With DD-PBE0, we obtain for F interstitial in amorphous In-Zn-O (In:Zn = 5:1) (site where it relaxes to a fluoride ion in the -1 charge state, F coordinated to Zn (2.01 Å) and In (2.14 Å), Fermi level at the CBM, relative to ½F₂) (remark: a learned potential made the glass; not checked against measurements; one site in one model) a formation energy (charge -1) of -2.74 eV.

With rev-vdW-DF2, we obtain for SiH₂N(CH₃)₂* on Si-terminated CoSi₂(111) (remark: this method missed its lab check) a formation energy (against CH4(g), NH3(g), SiH4(g) and H2(g)) of -0.14 eV.

Calculations on an interstitial O2 molecule in amorphous In-Ga-Zn oxide (In:Ga:Zn = 3:1:2) (mean over sites beside voids, Fermi level at the conduction band minimum, against O2 gas) with DD-PBE0 (remark: a learned potential made the glass; not checked against measurements, and a related check on crystals missed; without dispersion) yield a formation energy (charge 0) of 1.29 eV, a formation energy (charge -1) of 0.32 eV and a formation energy (charge -2) of -0.32 eV.

Calculations on RuI₂/RuSi(110) (CsCl-type, Ru/Si-terminated) with optB88-vdW//rev-vdW-DF2 (remark: the same calculation in rev-vdW-DF2 missed its lab check) yield a formation energy (against Ru(s), HI(g) and H2(g)) of -2.28 eV.

With RPBE//rev-vdW-DF2, we obtain for CHCHCHC adsorbed on the Ru(0001) surface precovered with 3.9 × 10^14 N atoms/cm² (1.02 nm² surface supercell) (remark: the same calculation in rev-vdW-DF2 missed its lab check on clean surfaces; the layer rearranges into a higher form than its reference, and a lower one may exist; the search may have missed a lower arrangement of the layer) a formation energy (against CH4(g) and H2(g)) of 5.52 eV and a change in adsorption energy from the clean surface (positive if weaker) of 0.95 eV.

Calculations on cyclo[CH(SiH₂)CHCHCHCH]* on Co/Si-terminated CoSi(100) with r2SCAN+rVV10//rev-vdW-DF2 (remark: the same calculation in rev-vdW-DF2 missed its lab check; the slab's lower magnetic state isn't used) yield a formation energy (against SiH4(g), CH4(g) and H2(g)) of 3.81 eV.

Calculations on CH₃CH₂CH₂C adsorbed on the Pt(111) surface with r2SCAN+rVV10//rev-vdW-DF2 (remark: the same calculation in rev-vdW-DF2 missed its lab check) yield a formation energy (against CH4(g) and H2(g)) of 2.01 eV.

Calculations on Rh(PF₃)₂ adsorbed on the Rh(211) surface with optB88-vdW//rev-vdW-DF2 (remark: the same calculation in rev-vdW-DF2 missed its lab check; some starts fell apart, so it may be short-lived) yield a formation energy (against Rh(s), HF(g), PH3(g) and H2(g)) of -6.24 eV.

Calculations on BI adsorbed on the Cu(111) surface with rev-vdW-DF2 (remark: this method missed its lab check) yield a formation energy (against BH3(g), HI(g) and H2(g)) of -1.16 eV.

Calculations on H interstitial near the GeO₂–Ge(001) interface (1.7 Å into the amorphous GeO2 from interface 1, bonded to 1 O at charge +1, bonded to 1 H at charge -1, Fermi level at the VBM of Ge, against H2 molecules) with HISS (remark: one site in one model; not checked against measurements) yield a formation energy (charge +1) of -0.18 eV.

Calculations on cyclic C(CCH₂)CHCH(O)CHCHCH adsorbed on the Mo(111) surface with r2SCAN+rVV10//rev-vdW-DF2 (remark: the same calculation in rev-vdW-DF2 missed its lab check) yield a formation energy (against CH4(g), H2O(g) and H2(g)) of 7.15 eV.

Calculations on Co(NO) adsorbed on the Co(0001) surface with rev-vdW-DF2 (remark: this method missed its lab check; a ligand is bound by another atom than usual) yield a formation energy (against Co(s), NH3(g), H2O(g) and H2(g)) of 2.64 eV.

Calculations on an O vacancy near the interface of amorphous Al2O3 on amorphous InGaZnO4 (0.4 Å into the amorphous Al2O3 from interface 2, at a site bonded to 2 Al + 2 In, Fermi level at the VBM of amorphous InGaZnO4, against O2 molecules) with HISS (remark: one site in one model; not checked against measurements) yield a formation energy (charge +1) of 2.20 eV and a formation energy (charge 0) of 5.28 eV.

Calculations on the SiHCl–NiSi(010) adsorption system (nickel/silicon surface termination, Miller indices in the b < a < c setting) with rev-vdW-DF2 (remark: this method missed its lab check) yield a formation energy (against SiH4(g), HCl(g) and H2(g)) of -2.00 eV.

With HSE06 (relaxed in HSE06), we obtain for an extra H2O (molecular or dissociated to form two hydroxyls) in amorphous Ga₂O₃ (at a site beside a void where it rests at charge 0 as two hydroxyls, with O bonded to Ga at 1.93 Å, Ga at 2.07 Å, Ga at 2.23 Å, and O bonded to Ga at 1.98 Å, Ga at 2.05 Å, Fermi level at the conduction band minimum, against water vapour) (remark: a learned potential made the glass; not checked against measurements, and a related check on crystals missed; without dispersion; one site in one model) a formation energy (charge 0) of -0.70 eV.

With hybrid DFT (HSE06), we obtain for N_O in amorphous In-Ga-Zn-O (In:Ga:Zn = 5:1:3) (O site with Zn–O = 2.10 Å and In–O = 2.10, 2.12, 2.33 Å before defect formation, EF = E_CBM, chemical potentials from ½N₂ and ½O₂) (remark: a learned potential made the glass; not checked against measurements, and a related check on crystals missed; a single hole may be bound too weakly; one site in one model) a formation energy (charge 0) of 5.05 eV.

Calculations on fluorine substituting for oxygen in amorphous InGaZnO₄ (O site with nearest neighbors before doping at 1.86 and 1.90 Å (Ga), 2.06 Å (Zn) and 2.29 Å (In), EC − EF = 0, energies referred to ½F₂ and ½O₂) with DD-PBE0 (remark: a learned potential made the glass; not checked against measurements; one site in one model; the ion has left its site, so it's more like an interstitial near a neutral vacancy) yield a formation energy (charge -1) of 0.50 eV.

Calculations on N(CH₃)₂* on TiSi₂(131) (C54 phase, Si/Ti termination, cell with a < b < c) with rev-vdW-DF2 (remark: this method missed its lab check) yield a formation energy (against CH4(g), NH3(g) and H2(g)) of 0.68 eV.

Calculations on AlBr₂ adsorbed on the W(110) surface with r2SCAN+rVV10//rev-vdW-DF2 (remark: the same calculation in rev-vdW-DF2 missed its lab check; a bond is so stretched that an adsorbate may be little more than its pieces; some starts fell apart, so it may be short-lived) yield a formation energy (against Al(s), HBr(g) and H2(g)) of -4.68 eV.

With hybrid DFT (HSE06), we obtain for interstitial Cl in amorphous In-Ga-Zn oxide (In:Ga:Zn = 2:2:1) (at a site where it rests at charge -1 as a chloride ion, with Cl bonded to In at 2.42 Å, In at 2.58 Å, Zn at 2.62 Å, In at 2.64 Å, Fermi level at the conduction band minimum, against ½Cl2) (remark: a learned potential made the glass; not checked against measurements; one site in one model) a formation energy (charge -1) of 0.36 eV.

Calculations on NH adsorbed at the Al-terminated γ-TiAl(110) surface with RPBE//rev-vdW-DF2 (remark: the same calculation in rev-vdW-DF2 missed its lab check) yield a formation energy (against NH3(g) and H2(g)) of -0.51 eV.

With RPBE//rev-vdW-DF2, we obtain for Hf(NH₂)* on Hf/N-terminated HfN(100) (remark: the same calculation in rev-vdW-DF2 missed its lab check) a formation energy (against Hf(s), NH3(g) and H2(g)) of 0.72 eV.

Calculations on CH2C adsorbed on Si-terminated ZrSi2(021) (axes c < a < b) with optB88-vdW//rev-vdW-DF2 (remark: the same calculation in rev-vdW-DF2 missed its lab check) yield a formation energy (against CH4(g) and H2(g)) of 2.16 eV.

With hybrid DFT (HSE06), we obtain for F_O in amorphous In-Ga-Zn-O (In:Ga:Zn = 2:3:1) (O site with bonds to Ga (1.84, 1.85 Å) and In (2.16 Å) before defect formation, εF at the CBM, μ = ½E(F₂) and ½E(O₂)) (remark: a learned potential made the glass; not checked against measurements; one site in one model; the ion has left its site, so it's more like an interstitial near a neutral vacancy) a formation energy (charge -1) of 1.05 eV.

With optB88-vdW//rev-vdW-DF2, we obtain for Al(N(CH₃)₂)F bound to the mixed Al–Ni termination of NiAl(110) (remark: the same calculation in rev-vdW-DF2 missed its lab check) a formation energy (against Al(s), CH4(g), NH3(g), HF(g) and H2(g)) of -1.78 eV.

Calculations on C on Si's site near the interface of nitrided SiO2 on 4H-SiC(11-20) (3.7 Å into the 4H-SiC from interface 2, at a site bonded to 4 C, Fermi level at the VBM of 4H-SiC, against graphite and Si) with hybrid DFT (HSE06) (remark: one site in one model; not checked against measurements) yield a formation energy (charge +1) of 4.16 eV, a formation energy (charge 0) of 4.08 eV, a formation energy (charge -1) of 7.39 eV and a formation energy (charge -2) of 10.77 eV.

Calculations on CCHCHC adsorbed on Ir(111) with RPBE//rev-vdW-DF2 (remark: the same calculation in rev-vdW-DF2 missed its lab check) yield a formation energy (against CH4(g) and H2(g)) of 5.19 eV.

With RPBE//rev-vdW-DF2, we obtain for CCCC on tetragonal WSi₂(112) with Si termination (remark: the same calculation in rev-vdW-DF2 missed its lab check) a formation energy (against CH4(g) and H2(g)) of 8.44 eV.

Calculations on interstitial O in amorphous In-Zn oxide (In:Zn = 1:5) (at a site where it rests at charge 0 as a peroxide ion, with O bonded to In at 2.13 Å, In at 2.44 Å, and O bonded to Zn at 1.97 Å, Zn at 2.07 Å, In at 2.22 Å, Fermi level at the conduction band minimum, against ½O2) with hybrid DFT (HSE06) (remark: a learned potential made the glass; not checked against measurements, and a related check on crystals missed; one site in one model) yield a formation energy (charge 0) of 0.85 eV and a formation energy (charge -2) of -1.10 eV.

Calculations on Ta(CH3)4Cl adsorbed on Al-terminated Al3Ta(110) with rev-vdW-DF2 (remark: this method missed its lab check) yield a formation energy (against Ta(s), CH4(g), HCl(g) and H2(g)) of 1.28 eV.

With DFT (r2SCAN), we obtain for F interstitial in 10:1:1 (In:Ga:Zn) amorphous In-Ga-Zn oxide (site occupied as fluoride at defect charge -1, In cations 2.14, 2.52 and 2.54 Å from F, electron chemical potential at the CBM, ½F₂ reference state) (remark: a learned potential made the glass; not checked against measurements; one site in one model) a formation energy (charge -1) of -3.20 eV.

With r2SCAN+rVV10//rev-vdW-DF2, we obtain for Nb(CH₃)₂* on Si-terminated NbSi₂(10-12) (remark: the same calculation in rev-vdW-DF2 missed its lab check; a bond is so stretched that an adsorbate may be little more than its pieces) a formation energy (against Nb(s), CH4(g) and H2(g)) of 0.47 eV.